DFT results

Crystal  Space group  System  Theory  Remark  Result
Ni12AlP3  P4/mmm  +1.6% biaxial strain in the (100) plane, other dimensions held  r2SCAN  -  mean distance to the nearest neighbour 2.423 Å; shortest distance from Ni to its first shell of neighbours 2.364 Å; longest distance from Ni to its first shell of neighbours 2.569 Å
Pb2MgS3  I4/mmm  on the lattice of Pb2CdS3  r2SCAN  -  mean distance to the nearest neighbour 2.623 Å; mean distance from the Mg site to its 6 nearest neighbours 2.797 Å
Mg2PbSnSe4  P2/m  on the lattice of Mg2PbSnS4  HSE06  -  mean distance to the nearest neighbour 2.718 Å; mean distance from the Se site to its 6 nearest neighbours 2.789 Å
CdSnSeTe  -  2D slab, +1% biaxial strain in its plane  r2SCAN  -  mean distance to the nearest neighbour 2.777 Å; height between the outermost atoms 5.031 Å; shortest distance from Te to its first shell of neighbours 2.720 Å; longest distance from Te to its first shell of neighbours 2.720 Å
ZrCo6Sn4Si2  P-6m2  on the lattice of ZrCo6Ge4Si2  PBEsol  -  mean distance to the nearest neighbour 2.399 Å; mean distance from the Sn site to its first shell of neighbours 2.479 Å
Ti2TaMoGeSi  Pm  +3.6% shear strain between [001] and [010]  r2SCAN  -  mean distance to the nearest neighbour 2.538 Å; shortest distance from Ta to its first shell of neighbours 2.608 Å; longest distance from Ta to its first shell of neighbours 2.743 Å
3R-InAgO2  -  +2.25% shear strain between [1-100] and [11-20]  HSE06  -  mean distance to the nearest neighbour 2.105 Å; shortest distance from Ag to its first shell of neighbours 2.083 Å; longest distance from Ag to its first shell of neighbours 2.083 Å
zinc-blende BeSe  -  -3% biaxial strain in the (111) plane, other dimensions held  HSE06  -  mean distance to the nearest neighbour 2.176 Å; shortest distance from Be to its first shell of neighbours 2.176 Å; longest distance from Be to its first shell of neighbours 2.204 Å
C8H20Cu2I2N4S4  P-1  +1.5% biaxial strain in the (010) plane, other dimensions held  HSE06+D3  -  mean distance to the nearest neighbour 1.287 Å; shortest distance from N to its first shell of neighbours 1.008 Å; longest distance from N to its first shell of neighbours 1.017 Å
BaAl2ZrO6  P21/c  +2.4% biaxial strain in the (001) plane, other dimensions held  r2SCAN  -  mean distance to the nearest neighbour 1.889 Å; shortest distance from Zr to its first shell of neighbours 2.020 Å; longest distance from Zr to its first shell of neighbours 2.345 Å
IrIn4  Im-3m  on the lattice of FeIn4  r2SCAN  -  mean distance to the nearest neighbour 2.634 Å; mean distance from the Ir site to its 8 nearest neighbours 2.634 Å
Cu2TiSe2Te  Imm2  on the lattice of Cu2SnSe2Te  r2SCAN  -  mean distance to the nearest neighbour 2.477 Å; mean distance from the Ti site to its 4 nearest neighbours 2.562 Å
HfCrNi6  Pmm2  on the lattice of TaCrNi6  PBEsol  -  mean distance to the nearest neighbour 2.402 Å; mean distance from the Hf site to its 12 nearest neighbours 2.561 Å
La3FeAl2O9  Cmmm  +1.6% uniaxial strain along [010], other dimensions held  r2SCAN  -  mean distance to the nearest neighbour 2.054 Å; shortest distance from La to its first shell of neighbours 2.667 Å; longest distance from La to its first shell of neighbours 2.809 Å
TiRh  P4/mmm  +2% biaxial strain in the (001) plane, other dimensions held  r2SCAN  -  mean distance to the nearest neighbour 2.722 Å; shortest distance from Ti to its first shell of neighbours 2.722 Å; longest distance from Ti to its first shell of neighbours 3.000 Å
Ta2VSiC4  P3m1  on the lattice of Ta2NbSiC4  r2SCAN  -  mean distance to the nearest neighbour 2.005 Å; mean distance from the V site to its 4 nearest neighbours 2.017 Å
PdAu2F5  C2/m  +2% uniaxial strain along [100], other dimensions held  r2SCAN+D3(BJ)  -  mean distance to the nearest neighbour 2.049 Å
NaBa4Ta3O12  Im-3m  +3% shear strain between [110] and [001]  HSE06  -  mean distance to the nearest neighbour 2.161 Å; shortest distance from O to its first shell of neighbours 1.888 Å; longest distance from O to its first shell of neighbours 2.069 Å
Rb2TiBrCl5  I4mm  +2.25% uniaxial strain along [110], other dimensions held  HSE06  -  mean distance to the nearest neighbour 2.646 Å; shortest distance from Ti to its first shell of neighbours 2.330 Å; longest distance from Ti to its first shell of neighbours 2.532 Å
AgPtAu6  I4/mmm  on the lattice of MgPtAu6  r2SCAN  -  mean distance to the nearest neighbour 2.870 Å; mean distance from the Ag site to its 12 nearest neighbours 2.870 Å
C5H4N2O3S2  P-1  -3.6% biaxial strain in the (001) plane, other dimensions held  r2SCAN+D3(BJ)  -  mean distance to the nearest neighbour 1.231 Å; shortest distance from S to its first shell of neighbours 1.727 Å; longest distance from S to its first shell of neighbours 1.750 Å
InAl3N4  Pm  +3% biaxial strain in the (001) plane, other dimensions held  PBEsol  -  mean distance to the nearest neighbour 1.950 Å; shortest distance from Al to its first shell of neighbours 1.871 Å; longest distance from Al to its first shell of neighbours 1.996 Å
BaCrS2  P4/nmm  spins up-down-up-down  PBEsol  -  mean distance to the nearest neighbour 2.539 Å
Ca5Li2  C2/c  on the lattice of Ca5Au2  PBEsol  -  mean distance to the nearest neighbour 3.006 Å; mean distance from the Li site to its 8 nearest neighbours 3.147 Å
Rb2K2MgBi2  R-3m  on the lattice of Rb2K2CdBi2  r2SCAN  -  mean distance to the nearest neighbour 3.265 Å; mean distance from the Mg site to its 2 nearest neighbours 2.712 Å
Ru3Ir4  I4/mmm  on the lattice of Ni3Ir4  r2SCAN  -  mean distance to the nearest neighbour 2.572 Å; mean distance from the Ru site to its 12 nearest neighbours 2.613 Å
BaMg2Au2  I4/mmm  +1.5% uniaxial strain along [001], other dimensions held  r2SCAN  -  mean distance to the nearest neighbour 2.923 Å; shortest distance from Au to its first shell of neighbours 2.773 Å; longest distance from Au to its first shell of neighbours 3.127 Å
V4CrCN4  I4mm  on the lattice of Ti4CrCN4  PBEsol  doubtful  mean distance to the nearest neighbour 2.038 Å; mean distance from the V site to its 6 nearest neighbours 2.104 Å
CaGaAl  P63/mmc  on the lattice of CaGaSn  PBEsol  -  mean distance to the nearest neighbour 2.830 Å; mean distance from the Al site to its 3 nearest neighbours 2.578 Å
CrFe3Te4  P-43m  -3% biaxial strain in the (001) plane, other dimensions held  PBEsol  -  mean distance to the nearest neighbour 2.467 Å; shortest distance from Te to its first shell of neighbours 2.448 Å; longest distance from Te to its first shell of neighbours 2.568 Å
LaNiCuSi2  P4/nmm  +1.5% biaxial strain in the (001) plane, other dimensions held  r2SCAN  -  mean distance to the nearest neighbour 2.560 Å; shortest distance from Cu to its first shell of neighbours 2.477 Å; longest distance from Cu to its first shell of neighbours 2.477 Å
Mn3FePd4  P2/m  +1% biaxial strain in the (001) plane, other dimensions held  PBEsol  -  mean distance to the nearest neighbour 2.663 Å; shortest distance from Pd to its first shell of neighbours 2.651 Å; longest distance from Pd to its first shell of neighbours 2.930 Å